Computed values

1. LaSc3O6 (R3), neutral Sc vacancy (site 1 of 3), 40-atom cell, from the pure elements: PBEsol defect formation energy 13.32 eV
2. Ba6SSe5 (#12), selenium-site chlorine (Cl_{Se}) (site 2 of 3), 1 in 20: HSE06 substitution energy 0.26 eV
3. Ba2ZnAl2 (#71), (010) surface plane, 13.7 Å film: EV93 calculated bandgap energy 0.00 eV
4. ordered InP0.5As0.375Sb0.125 (#8), indium-site tin (Sn_{In}) (site 7 of 8), 1 in 16: PBEsol substitution energy 0.77 eV
5. Cs2Al2P2S (#12), neutral antisite phosphorus on the sulfur sublattice (P_{S}), 35-atom cell: AM05 net spin magnetic moment per cell 1 μ_B, highest spin magnetic moment among all atomic sites 0.596 μ_B
6. Ag4Cu5 (#2), (001) surface plane, 11.6 Å film: HSE06 calculated bandgap energy 0.00 eV
7. ZrTi2N3 (P-62c): MACE-MPA-0 (machine-learned potential) B_0 243 GPa
8. B5N3As2 (#8), arsenic-site silicon (Si_{As}) (site 1 of 2), 1 in 6: HSE06 (remark: doubtful: it includes the strain energy of another functional's geometry) substitution energy -0.47 eV
9. CoCu2Al (#160): PBEsol+DMFT largest screened d-shell local moment in the paramagnetic phase 0.466 μ_B, highest instantaneous on-site magnetic moment of the d electrons 1.470 μ_B, mass enhancement m*/m 1.568
10. Fe3Al5 (P4/mmm), neutral Al vacancy (site 3 of 3), 32-atom cell: PBEsol density of electronic states g(E) within roughly 0.4 eV on either side of the Fermi level 0.776 states/eV per atom, electron spin polarization in an energy window around E_F -17.04 %, net spin magnetic moment per cell 3.041 μ_B, highest spin magnetic moment among all atomic sites 1.196 μ_B
11. CuBC4N4 (P-43m), Ta substituting for Cu, 1 in 4: SCAN+rVV10 calculated widest band gap in the vicinity of the Fermi level 1.403 eV, calculated electronic gap between occupied and empty levels 0.900 eV
12. CdGaNO (#29), (010) surface plane, 13.8 Å film: HISS electron affinity (EA) 3.25 eV
13. NiCuAl (#63), (001) surface plane, 9.5 Å film: PBEsol work function φ 4.79 eV
14. MgHfPtZn (F-43m), (110) surface, 6.8 Å film: r2SCAN+D3(BJ)+SOC calculated bandgap energy 0.00 eV
15. ZnIn5Te8 (#5), neutral indium vacancy defect (Vac_{In}) (site 1 of 4), 28-atom cell: r2SCAN mean outward displacement of first-shell atoms from the defect site -0.264 Å, max. displacement of host atoms 0.302 Å
16. Ta5VMo4 (#123): r2SCAN+SOC (remark: doubtful: it includes the strain energy of another functional's geometry) formation energy from the elements -0.16 eV atom⁻¹